Calculated properties

formula & functional & remark & Sc height above the topmost atoms of the clean surface [Å] & off-site displacement of Sc [Å] & distance between Sc and the closest Ir atom [Å] & partial charge on Sc from Bader analysis [e] & max. host atom displacement [Å] \\
\hline
Ir(211) (stepped surface) with Sc on one top-plane Ir site & rev-vdW-DF2 & run without spin, though it may be magnetic & 0.27 & 0.33 & 2.72 & 1.49 & 0.09 \\